When Al<sub>5</sub>MoRh<sub>2</sub> [Cm, monoclinic] is calculated with PET-OMAD-S (machine-learned potential), the formation energy is -0.50 eV per atom.

We ran hybrid DFT (HSE06) on CsCuF<sub>3</sub> [P4/mbm, tetragonal] and found that its formation energy is -2.28 eV per atom.

We ran DFT (r2SCAN) on CoNi4Cu3 [Cmmm] and found that its formation energy is 0.06 eV per atom.

We ran RPA@r2SCAN on PdRhV<sub>2</sub> [P4/mmm, tetragonal] and found that its formation energy is -0.34 eV per atom.

We ran DFT (PBEsol) on NbSe<sub>6</sub>TaV<sub>2</sub> [R3, rhombohedral] and found that its formation energy is -0.68 eV per atom.

We ran DFT (PBEsol) on Al<sub>3</sub>InN<sub>3</sub>Sb [Cm, monoclinic] and found that its formation energy is -0.63 eV per atom.

When Al<sub>4</sub>CCl<sub>6</sub>O [R3m, rhombohedral] is calculated with mBEEF (remark: doubtful: it includes the strain energy of another functional's geometry), the formation energy is -1.10 eV per atom.

We ran r2SCAN+D3(BJ) on AlF<sub>8</sub>Nb [Amm2, orthorhombic] and found that its formation energy is -3.42 eV per atom.

When CoMn<sub>3</sub>W<sub>2</sub> [R-3m, rhombohedral] is calculated with RPA@r2SCAN, the formation energy is -0.01 eV per atom.

When MnNi<sub>2</sub>Sb [Pm-3m, cubic] is calculated with PET-OMat-S (machine-learned potential), the formation energy is -0.01 eV per atom.

We ran DFT (PBEsol) on BSn<sub>3</sub>Ta<sub>5</sub> [P6<sub>3</sub>/mcm, hexagonal] and found that its formation energy is -0.16 eV per atom.

When In<sub>5</sub>Ni<sub>2</sub>Zr [I4/mmm, tetragonal] is calculated with MACE-MPA-0 (machine-learned potential), the formation energy is -0.16 eV per atom.

We ran SevenNet-l3i5 (machine-learned potential) on AuF<sub>6</sub>Sb [Fm-3m, cubic] and found that its formation energy is -1.84 eV per atom.

When CdPb<sub>4</sub>Se<sub>3</sub>Te<sub>2</sub> [Cm, monoclinic] is calculated with BEEF-vdW, the formation energy is -0.49 eV per atom.

We ran r2SCAN+D3(BJ) on Re<sub>2</sub>S<sub>7</sub>Ta<sub>2</sub>Te [P3m1, trigonal] and found that its formation energy is -0.76 eV per atom.

When Cu<sub>4</sub>Pb<sub>5</sub>Y<sub>2</sub> [I4/mmm, tetragonal] is calculated with DFT (PBEsol), the formation energy is -0.10 eV per atom.

We ran AM05 on LiPd<sub>4</sub>Sb<sub>3</sub>Sr<sub>2</sub> [P-4m2, tetragonal] (remark: doubtful: it includes the strain energy of another functional's geometry) and found that its formation energy is -0.79 eV per atom.

We ran optB88-vdW on IrAgCu2Al4 [P3m1] (remark: doubtful: it includes the strain energy of another functional's geometry) and found that its formation energy is -0.37 eV per atom.

We ran hybrid DFT (HSE06) on GeTaV [I4/mmm, tetragonal] and found that its formation energy is -0.16 eV per atom.

We ran PET-MAD-S 1.6+D3(BJ) (machine-learned potential) on C4H5BrClN3 [P-1] and found that its formation energy is -0.21 eV per atom.

When RuSiZr [P4/nmm, tetragonal] is calculated with DFT (PBEsol), the formation energy is -0.83 eV per atom.

We ran DFT (LDA) on CrSe<sub>4</sub>Zn<sub>3</sub> [P-43m, cubic] (ferromagnetic) (remark: doubtful: it includes the strain energy of another functional's geometry) and found that its formation energy is -0.32 eV per atom.

We ran SCAN+rVV10 on Cu<sub>3</sub>Ni<sub>3</sub>Zr<sub>2</sub> [R32, rhombohedral] (remark: doubtful: it includes the strain energy of another functional's geometry) and found that its formation energy is -0.32 eV per atom.

We ran DFT (r2SCAN) on AgAuGa<sub>2</sub>S<sub>4</sub> [P222<sub>1</sub>, orthorhombic] (remark: doubtful: it includes the strain energy of another functional's geometry) and found that its formation energy is -0.54 eV per atom.

We ran DFT (PBEsol) on InSb<sub>2</sub>Zn<sub>2</sub> [I4/mmm, tetragonal] and found that its formation energy is 0.06 eV per atom.

When AuZr<sub>3</sub> [P4/mmm, tetragonal] is calculated with hybrid DFT (HSE06) (remark: doubtful: it includes the strain energy of another functional's geometry), the formation energy is -0.30 eV per atom.

When MgTi3Ir4 [R-3m] is calculated with AM05 (remark: doubtful: it includes the strain energy of another functional's geometry), the formation energy is -0.73 eV per atom.

When CuHgO [P2<sub>1</sub>/m, monoclinic] is calculated with MACE-MPA-0 (machine-learned potential), the formation energy is -0.35 eV per atom.

We ran MACE-MPA-0+D3(BJ) (machine-learned potential) on BO<sub>2</sub>SeY [Cmc2<sub>1</sub>, orthorhombic] and found that its formation energy is -2.59 eV per atom.

We ran DFT (PBEsol) on In2Al4AsPSb4 [Cm] and found that its formation energy is -0.12 eV per atom.

When AgAu<sub>4</sub>InSn<sub>2</sub> [Pmm2, orthorhombic] is calculated with SG4, the formation energy is -0.07 eV per atom.

When Co<sub>2</sub>Ge<sub>2</sub>Y [I4/mmm, tetragonal] is calculated with MS0 (remark: doubtful: it includes the strain energy of another functional's geometry), the formation energy is -0.69 eV per atom.